With GFN1-xTB (tight binding), we obtain for an ultrathin sheet of Nb3S4Se4W (uniaxial strain ε_yy = +3%, y in-plane and ⊥ shortest lattice vector) a calculated band gap of 0.0 eV.
Calculations on a sheet of CrPCl (+3% uniaxial strain in its plane, at right angles to a shortest lattice vector, other dimensions held) with WC (remark: doubtful) yield an ionization potential of 6.2 eV.